formula; symmetry; case; theory; remark; surface energy [J/m²]; measured
C11b NbSi2; I4/mmm; (001) surface, 4.1 Å film; DFT-PBE; doubtful: it includes the strain energy of another functional's geometry; 1.89; -
Sn₂ZnPt; P-3m1; (10-10) face, 11.4 Å film; DFT-PBE; -; 0.64; -
wurtzite AlN; P63mc; (10-10) surface, 13.5 Å film; DFT-r2SCAN; -; 2.42; -
LiBGeO4; I-4; (100) surface, 9.0 Å film; DFT-PBEsol; -; 1.51; -
low quartz (SiO₂); -; (0001) face, 10.9 Å film; SevenNet-l3i5+D3(BJ) (machine-learned potential); -; 2.41; SiO2 (quartz, P3121): mean surface energy = 0.78 J/m² (powder)
ordered Hf₀.₅Zr₀.₅S₂; P2₁/m; (010) face, 3.8 Å film; DFT-PBE; doubtful: it includes the strain energy of another functional's geometry; 0.25; -
hexagonal GaInO₃; -; (10-10) face, 8.6 Å film; PBEsol+D3(BJ); doubtful: it includes the strain energy of another functional's geometry; 1.54; -
Al₂Cu; Cmmm; (010) face, 11.6 Å film; EAM (force field); -; 1.30; -
HfTiCN; R-3m; (11-20) face, 4.7 Å film; MACE-MPA-0 (machine-learned potential); -; 3.03; -
OsSe₂; Pa-3; (001) face, 5.9 Å film; PET-OMAD-S (machine-learned potential); -; 1.21; -
pseudobrookite-type Ti₂MgO₅; -; (001) face, 5.1 Å film; vdW-DF2; doubtful: it includes the strain energy of another functional's geometry; 1.21; -
FeSi-type CoSi; -; (001) face, 8.9 Å film; DFT-r2SCAN; doubtful: it includes the strain energy of another functional's geometry; 2.11; -
chalcopyrite AgInSe2; I-42d; (110) surface, 4.4 Å film; DFT-PBE; -; 0.22; -
Ta₂HfSi₆; C222; (001) face, 6.6 Å film; SevenNet-0 (machine-learned potential); -; 1.66; -
PdPtSe₄; P2₁/c; (010) face, 11.8 Å film; DFT-PBE; doubtful: it includes the strain energy of another functional's geometry; 0.51; -
ZnHg₂CdS₄; Cm; (010) face, 6.2 Å film; MACE-MPA-0 (machine-learned potential); -; 0.27; -